First-principles data

When cubic CuLi2Ge (space group F-43m, No. 216) is calculated with PBE, the calculated electronic band gap is 0.00 eV. When tetragonal InSc2N3 (space group I4/mmm, No. 139) ([110] axis strained uniaxially by +0.75%) is calculated with r2SCAN, the lattice parameter a is 3.232 Å, the c-axis length is 13.72 Å, the crystal density is 5.718 g/cm³, the mean nearest-neighbour (NN) spacing is 2.233 Å, the minimum distance from Sc to its nearest neighbors is 2.213 Å and the maximum first-shell Sc–neighbour separation r_max is 2.303 Å. When NbCo2Ni (space group Pmm2) is calculated with PET-OMat-S (machine-learned potential), the G_Hill is 83.47 GPa, the Young's modulus (Voigt–Reuss–Hill average) is 216.7 GPa, the VRH Poisson's ratio is 0.298, the longitudinal sound velocity vl (polycrystalline) is 5.703 km/s, the aggregate shear-wave velocity VS is 3.060 km/s and the Debye temperature from elastic constants is 437.8 K. We ran PBE+U on monoclinic W2FeMnO8 (space group C2/m, No. 12) and found that its maximum local spin moment is 4.620 Bohr magnetons. We ran PBEsol on trigonal Cd3Hg3SeTe5 (space group P3m1, No. 156) and found that its atomic volume is 33.4 Å3/atom. When orthorhombic NbHf2TiO8 (space group Cmm2, No. 35) (shear strain of +4.5% between the [001] and [100] directions) is calculated with LDA, the maximum local spin moment is 0.367 Bohr magnetons, the total energy per atom referenced to zero strain is 7.285 meV/atom and the shear stress is 4.509 GPa. When trigonal Hg2Cd4STe5 (space group P3m1, No. 156) is calculated with MACE-MPA-0 (machine-learned potential), the G_Hill is 12.22 GPa, the Young's modulus (Voigt–Reuss–Hill average) is 32.75 GPa, the elastic stiffness c11 is 55.20 GPa, the elastic stiffness c12 is 26.70 GPa, the elastic stiffness c13 is 20.92 GPa and the elastic stiffness c33 is 58.79 GPa. We ran PET-OMat-S (machine-learned potential) on trigonal VAlC2 (space group P3m1, No. 156) (remark: without LO-TO splitting) and found that its ω_max(Γ) is 692 cm^-1. When vacancy-ordered double perovskite Rb2SnCl6 (space group Fm-3m) (+3% uniaxial strain along [110]) is calculated with PBEsol, the conduction-band effective mass is 0.49 mₑ. When rhombohedral SnSi3 (space group R3m, No. 160) (fixed GeSi3 cell) is calculated with PET-MAD-S 1.6 (machine-learned potential) (remark: without LO-TO splitting), the ω_max(Γ) is 545 cm^-1. When trigonal NbTaC (space group P3m1, No. 156) (under biaxial strain of +4.5% in the (10-10) plane, other dimensions fixed) is calculated with PBEsol (remark: doubtful: the k-mesh, or the interpolation on it, may be too coarse), the DOS within ~0.2 eV of EF is 0.274 states/eV per atom. We ran r2SCAN on monoclinic Nb2Ta4N3 (space group Cm, No. 8) (under biaxial strain of +2% in the (001) plane, other dimensions fixed) and found that its mean nearest-neighbour (NN) spacing is 2.177 Å, its minimum distance from Ta to its nearest neighbors is 2.170 Å and its maximum first-shell Ta–neighbour separation r_max is 2.190 Å.